With r2SCAN, we obtain for Zr6RuSb2 in P-62m a crystal density of 7.56 g cm⁻³, an E_compound − E_competing phases of 7 meV per atom, a crystal binding energy relative to isolated atoms of 5.72 eV atom⁻¹ and a DOS(E_F) of 0.96 per eV per atom.

Calculations on sodium ditungstate in #36 with r2SCAN+rVV10 yield a crystal density of 6.43 g cm⁻³, an E_compound − E_competing phases of -2 meV per atom and a crystal binding energy relative to isolated atoms of 5.90 eV atom⁻¹.

With r2SCANh, we obtain for Ga₂₄In₇SiN₃₂ in #215 a crystal density of 6.33 g cm⁻³ and an E_compound − E_competing phases of 73 meV per atom.

With r2SCAN, we obtain for Sc2(HPO3)3 in Pnma a crystal density of 2.75 g cm⁻³, an E_compound − E_competing phases of 79 meV per atom and a crystal binding energy relative to isolated atoms of 5.34 eV atom⁻¹.

Calculations on Pd₆Ca₃Sb₅ in #59 with r2SCAN yield a crystal density of 7.57 g cm⁻³, an E_compound − E_competing phases of -1 meV per atom, a crystal binding energy relative to isolated atoms of 3.93 eV atom⁻¹ and a DOS(E_F) of 0.32 per eV per atom.

With r2SCAN+rVV10, we obtain for IrInO₄ in #14 a crystal density of 8.81 g cm⁻³, an E_compound − E_competing phases of 26 meV per atom, a crystal binding energy relative to isolated atoms of 4.88 eV atom⁻¹ and a DOS(E_F) of 0.17 per eV per atom.

Calculations on CuNa₂P in #63 with r2SCAN yield a crystal density of 3.01 g cm⁻³, an E_compound − E_competing phases of -37 meV per atom and a crystal binding energy relative to isolated atoms of 2.83 eV atom⁻¹.

Calculations on CaGe₃ in #139 with r2SCAN+rVV10 yield a crystal density of 5.23 g cm⁻³, an E_compound − E_competing phases of 143 meV per atom, a crystal binding energy relative to isolated atoms of 3.89 eV atom⁻¹ and a DOS(E_F) of 0.37 per eV per atom.

Calculations on Sn₄Ag₄Ba₃ in #71 with r2SCAN yield a crystal density of 6.62 g cm⁻³, an E_compound − E_competing phases of 22 meV per atom, a crystal binding energy relative to isolated atoms of 3.28 eV atom⁻¹ and a DOS(E_F) of 0.47 per eV per atom.

Calculations on AlHg₂AgSe₄ in #121 with r2SCAN+rVV10 yield a crystal density of 6.66 g cm⁻³, an E_compound − E_competing phases of 17 meV per atom and a crystal binding energy relative to isolated atoms of 2.87 eV atom⁻¹.

With r2SCAN+U+rVV10, we obtain for Ta₂Cr₂O₁₁ in #166 a crystal density of 4.36 g cm⁻³.

Calculations on Zn₇AgSr₂ in #115 with r2SCAN yield a crystal density of 6.02 g cm⁻³, an E_compound − E_competing phases of 37 meV per atom, a crystal binding energy relative to isolated atoms of 1.90 eV atom⁻¹ and a DOS(E_F) of 0.52 per eV per atom.

Calculations on Ti₃Ba₃O₈ in #63 with r2SCAN+rVV10 yield a crystal density of 5.71 g cm⁻³, an E_compound − E_competing phases of 18 meV per atom, a crystal binding energy relative to isolated atoms of 6.48 eV atom⁻¹ and a DOS(E_F) of 0.24 per eV per atom.

With r2SCAN, we obtain for AuCuF₅ in #2 a crystal density of 6.16 g cm⁻³, an E_compound − E_competing phases of -2 meV per atom and a crystal binding energy relative to isolated atoms of 3.14 eV atom⁻¹.

With r2SCAN, we obtain for perovskite ErLaO₃ a crystal density of 7.89 g cm⁻³ and an E_compound − E_competing phases of 4 meV per atom.

Calculations on RhFe₁₂ in #148 with r2SCAN yield a crystal density of 8.20 g cm⁻³, an E_compound − E_competing phases of 22 meV per atom, a crystal binding energy relative to isolated atoms of 4.75 eV atom⁻¹ and a DOS(E_F) of 0.65 per eV per atom.